compound & case & theory & remark & Zr 3d core-level shift with respect to the mean binding energy in the interior of a-ZrO$_{2}$ without the defect [eV] \\
\hline
amorphous ZrO$_{2}$/amorphous SiO$_{2}$ heterostructure & Zr atom (bonded to 5 O at 1.93 to 2.17 Å; 2.0 Å from the defect's centre; 1.4 Å into the amorphous ZrO2 from the interface) at an O vacancy (charge +2; 0.3 Å into the amorphous ZrO2 from the interface) in a stack & HSE06 ΔSCF & atoms' shifts narrowly missed their lab check; one small model of the interface; includes a wider rearrangement of the stack; atoms move off their sites & 0.85 \\